Simulation summary

Crystal & Symmetry & Case & Functional & Remark & Atomic volume [Å³/atom] \\
\hline
LiCa$_{2}$AgCl$_{6}$ & R3 & - & DFT (r2SCAN) & - & 24.5 \\
Ta$_{2}$TiMoSi$_{4}$ & Pmm2 & - & DFT (LDA) & - & 14.8 \\
AuBe5-type UNi$_{5}$ & - & (001)-plane biaxial strain: +2% & B3LYP+SOC & - & 13.3 \\
SrCuMnGe2 & F222 & F222 order & DFT (r2SCAN) & not the ground state; doubtful & 19.5 \\